Calculated properties

We ran GGA-PBEsol on the Zr_{Al} defect in wurtzite AlN (space group P6₃mc, hexagonal) (charge state +1) and found that its Zr–N interatomic distance (3 closest N neighbours) is 2.03 Å, its spring constant along the Zr–N axis for each of the 3 nearest N atoms is 14.8 eV/Å², its interatomic distance r(Zr–N) to the 4th closest N atom is 2.06 Å and its bond-stretching force constant k between Zr and its 4th closest N atom is 11.8 eV/Å².
We ran PBE0-D3(BJ)/SMD//B3LYP-D4 on the aqueous cleavage of the Si-O bond of Si((CH2)3NH2)(OH)2-OSiH3 (a cluster model of a low-k film or a silane's monolayer) by HF2⁻ (3 additional explicit water molecules, 1 M etchant, associative mechanism) (remark: this method missed its lab check) and found that its free energy of activation ΔG_act (25 °C, max. rise from reactants or any prior minimum) is 52.2 kJ/mol and its lg(k/s⁻¹) per bond from Eyring theory at 25 °C and c(etchant) = 1 mol/L is 3.6.
We ran harmonic transition-state theory on rev-vdW-DF2 on the reaction H2* + Cl* → HCl* + H* on Si-terminated TiSi(210) (axes b < c < a) (remark: this method missed its lab check on barriers) and found that its log10 of the forward rate constant in s⁻¹ at 200 °C, per site at unit coverages is -1.1, its log10 of the forward rate constant in s⁻¹ at 300 °C, per site at unit coverages is 1.2, its log10 of the forward rate constant in s⁻¹ at 400 °C, per site at unit coverages is 2.9 and its log10 of the backward rate constant in site⁻¹ s⁻¹ at 300 °C and unit coverages is 10.6.
When the gas-phase dissociation PdCl2 → PdCl + Cl is calculated with PBE0-D3(BJ)//ωB97X-D3(BJ) (remark: not checked against measurements), the dissociation energy at 0 K is 2.37 eV.
When Hf substituting for one Al atom in the top layer of Al/Sc-terminated Al₃Sc(111) is calculated with rev-vdW-DF2 (remark: this method missed its lab check on pure metals), the substitutional energy of Hf at the Al site (μ_Hf and μ_Al from the pure solids) is 1.16 eV and the segregation energy ΔE_seg referenced to a like site 4.9 Å beneath the surface (negative values favour this site) is -0.02 eV.
We ran r²SCAN ΔSCF on r²SCAN+rVV10 geometries on a surface Ni atom (bonded to 4 Si, and to C and Ni of the adsorbate; 0.3 Å above the adsorbate-free surface's top heavy atom) beside reacted Ni(CO)4 (split into C3NiO3 (on Ni and Si) and CO (on Ni)) on bare, unpassivated NiSi(010) (space group No. 62, Pnma setting, b shortest) (θ = 0.89 nm⁻²) (remark: its lab check passed, but had no case like this; the thin slab distorts; the surface is metastable, as it has a lower form; its calibration, in a metal, may not carry over; other products may be lower) and found that its Fermi-referenced Ni 2p3/2 XPS binding energy calibrated to a single measured peak is 853.53 eV.
When one H2O molecule in vitreous InGaZnO₄ (deepest energy well in a single cell, centered 2.09 Å from the closest atom of the undisturbed matrix, with a closest contact of 1.45 Å between H and O) is calculated with r²SCAN on r²SCAN+rVV10 geometries (remark: not checked against measurements; a learned potential made the glass; for the intact gas, which may also react with the glass), the energy of solution from the gas phase (negative if energetically favourable) is -0.56 eV.
We ran rev-vdW-DF2 on the reaction of adsorbed AlH₃F with adsorbed WOF₃ to form adsorbed WHOF₃ and AlH₂F on W(110) (remark: the saddle is only one stage's, and another may be higher; DFT didn't follow the whole path) and found that its TS Al···H distance (bond cleavage) is 2.91 Å, its H-W bond length in the transition state (forming bond) is 1.93 Å, its ν_imag of the transition state (magnitude, slab frozen) is 488 1/cm, its net Bader charge on the adsorbate in the activated complex is -1.66 e and its ZPE correction to the forward barrier is -0.04 eV.
We ran r²SCAN+rVV10 on an antipolar Pbca HfO₂ (210) slab in vacuum (12 cation layers) (Miller indices referred to a 10.0 × 5.2 × 5.0 Å cell, clean surface) (remark: not checked against measurements) and found that its surface stress along the 5.04 Å cell edge (tensile positive) is -2.85 N/m, its surface stress f_⊥ (perpendicular to the 5.04 Å cell edge, positive for tension) is 0.82 N/m and its magnitude of the shear component of the surface stress along the 5.04 Å axis is 0.00 N/m.
We ran r²SCAN+rVV10 on the etch step (*Si)2SiCl2 + HCl(g) → (*Si)SiCl3 + *SiH (HCl breaking the Si-Si back bond; once the site has reacted with 1 HCl) on Si(111):Cl with one Cl per top Si (1.15 nm² surface cell) (remark: includes the strain of a crowded layer) and found that its length of the newly formed Si-Cl bond in the product is 2.03 Å and its length of the newly formed Si-H bond in the product is 1.48 Å.
We ran rev-vdW-DF2//r²SCAN+rVV10 on the reaction Ga* + TaF5(g) → [1 Ta in Ga's place, with 2 F adsorbed]* + GaF3(g) at a top Ga atom (originally bonded to 3 O) on bare (010) surface of β-Ga₂O₃ (1.37 nm² surface cell) (remark: not checked against measurements; the surface is metastable, as it has a lower form) and found that its ΔE_conv is -1.43 eV.
We ran r²SCAN+rVV10 on the etch step (*N)2(*NH)Ge(NH2) + HF(g) + H2O(g) → (*N)2(*NH)GeF + H2O(g) + NH3(g) (HF replacing NH2, with H2O as the proton's relay; Ge in place of the reacting Si atom) on (0001)-oriented β-Si₃N₄ covered by NH₂ and NH species at respective areal densities of 6.0 and 6.0 per nm² (1.50 nm² surface cell) and found that its length of the newly formed Ge–F bond in the product is 1.76 Å.
When SiH₃F_ads → SiH₂F_ads + H_ads on silicon-terminated tetragonal MoSi₂(112) is calculated with harmonic transition-state theory on rev-vdW-DF2 (remark: this method missed its lab check on barriers), the 200 °C forward rate constant, log10(k/s⁻¹) is 8.9, the 300 °C forward rate constant, log10(k/s⁻¹) is 9.3, the 400 °C forward rate constant, log10(k/s⁻¹) is 9.6, the log10 of the backward rate constant in site⁻¹ s⁻¹ at 300 °C and unit coverages is 1.2 and the log10 of the reactive sticking probability at 300 °C is -3.2.
We ran ωB97M-V//ωB97X-D3(BJ) on the gas-phase dissociation LaHEt2⁺ (rearranged) → LaEt2⁺ + H (remark: not checked against measurements) and found that its 0 K dissociation energy is 0.74 eV.
We ran harmonic transition-state theory on RPBE//rev-vdW-DF2 on adsorbed NH₃ + adsorbed F → adsorbed NH₂ + adsorbed HF on Si-terminated NbSi₂(101̄2) and found that its log10 of the forward rate constant in s⁻¹ at 200 °C, per site at unit coverages is 1.2, its log10 of the forward rate constant in s⁻¹ at 300 °C, per site at unit coverages is 3.2, its log10 of the forward rate constant in s⁻¹ at 400 °C, per site at unit coverages is 4.6 and its log10 of the backward rate constant in site⁻¹ s⁻¹ at 300 °C and unit coverages is 6.4.
We ran RPBE//r²SCAN+rVV10 on the reaction N-GaMe2* + H → N-GaMe(CH2)* + H2 (hydrogen abstraction by a radical; following N-H* + GaMe3 → N-GaMe2* + CH4; the grafted Ga is bonded to one N and one NH2 of the surface) on GaN(10-10), with one NH2 on each top Ga and one H on each top N (0.99 nm² cell) (remark: not checked against measurements) and found that its barrier height referenced to the adsorbed state is 0.11 eV, its E_TS relative to separated reactants is 0.22 eV, its reverse reaction barrier relative to the adsorbed product state is 0.44 eV and its energetic span of the reaction path, desorption included (largest rise from any state to a later one) is 0.22 eV.
When an In atom (neighbours O at 2.09, 2.13, 2.19, 2.29, 2.45 and 2.54 Å; nearest metal Zn at 2.98 Å; 5.24 Å from the defect) at an O vacancy (charge +1; the missing O was bonded to 1 In and 3 Zn; nearest metals In at 2.0 Å, Zn at 2.4 Å, Zn at 2.5 Å, Zn at 2.7 Å and Zn at 3.7 Å) in a-InGaZnO (In:Ga:Zn = 5:1:6) is calculated with HSE06 on r²SCAN geometries (remark: a learned potential made the glass; this form is never the stable one in HSE06), the s-projected atomic spin population (PAW sphere) is 0.001 electrons, the α minus β p-electron population in the atom's PAW sphere is 0.001 electrons and the spin-up minus spin-down d occupation in the atom's PAW sphere is 0.000 electrons.
When S diffusion along the Σ9 (221)[1-10] symmetric tilt grain boundary in fcc Cu is calculated with r2SCAN meta-GGA (remark: this method missed its lab check), the Q along [11̄0] (formation + migration) is 0.66 eV, the Q along [114̄] (formation + migration) is 0.99 eV, the change in diffusion activation energy from bulk to boundary (direction of lowest activation energy) is -0.81 eV and the Q_gb − Q_v + E_seg (minimum over directions, E_seg < 0 for segregation) is -1.56 eV.
We ran GGA-PBEsol on a 4-atom W cluster on bare cubic TaN(100), distorted (unreacted with the surface) (remark: the same calculation in r2SCAN+rVV10 missed its lab check; rests on an intact structure that is metastable against reacting with the surface; a soft, vacancy-free slab, unlike the real crystal) and found that its energy of the heaped or upright form less the flat-lying form is 1.87 eV.
We ran r2SCAN meta-GGA on interstitial Ar in rhombohedral BaTiO3 (space group R3m) and found that its QTAIM charge of the Ar atom with the defect in the +4 charge state is -0.01 e.
We ran ωB97M-V//ωB97X-D3(BJ) on the gas-phase dissociative ionization e⁻ + Zr(OMe)3 → Zr(OMe)2⁺ + OCH3 + 2 e⁻ (remark: not checked against measurements) and found that its thermochemical onset at 0 K is 10.86 eV.
We ran GGA-PBEsol on cobalt at the coincidence-site-lattice interface between ruthenium (0001) and titanium (0001) (area per solute 1.01 nm², surface cell ratio 16:13, relative rotation 13.9°, residual Ti strain 2.2% / 2.2%) (remark: not checked against measurements; an idealized interface, with no sites tried inside the Ti) and found that its segregation energy at the most stable site, relative to a substitutional site in bulk Ru (negative = favorable segregation) is -0.56 eV.
We ran r2SCAN meta-GGA on a Ga atom (neighbours O at 1.83, 1.85, 1.94 and 2.15 Å; H at 1.67 Å; nearest metal Ga at 2.90 Å; 1.64 Å from the defect) at an O vacancy holding two H (charge 0; as two H on metals; the missing O was bonded to 4 Ga; nearest metals Ga at 1.6 Å, Ga at 2.1 Å, Ga at 2.3 Å, Ga at 2.3 Å and Ga at 3.2 Å) in a-InGaO (In:Ga = 1:2) (remark: not checked against measurements; a learned potential made the glass; with the core hole its sign may differ) and found that its Ga 1s binding energy shift without final-state effects, relative to the Ga average in the defect-free film is -0.02 eV and its Ga 1s binding energy shift in the initial-state approximation, relative to the same atom without the defect is 0.04 eV.
We ran r2SCAN meta-GGA on an O atom (bonded to 2 In and 1 Ga at 1.83 to 2.18 Å) in a-InGaZnO (In:Ga:Zn = 4:1:1) (defect-free, melt-quenched sample 3) (remark: such values missed their lab check; a learned potential made the glass) and found that its ¹⁷O NMR quadrupolar coupling parameter C_Q is 4.63 MHz and its η_Q is 0.17.